Calculated properties

O vacancy near the SiO2/4H-SiC(1-100) interface, site in the amorphous SiO2 film, 4.6 Å off interface 2, CN = 2 (Si)
functional: HISS
remark: one site in one model; the same calculation in HSE06 missed its lab check
thermodynamic transition level ε(+1/0) relative to the 4H-SiC valence band maximum: 2.57 eV